DFT results

[derived from the RPA on the volume (on r2SCAN's orbitals)] HfNiH₃ (space group Cmcm): mass density ρ within the random phase approximation (RPA) = 10.43 g cm⁻³
[derived from the RPA on the volume (on r2SCAN's orbitals)] TiNbC₂ (space group R3̄m): mass density ρ within the random phase approximation (RPA) = 6.43 g cm⁻³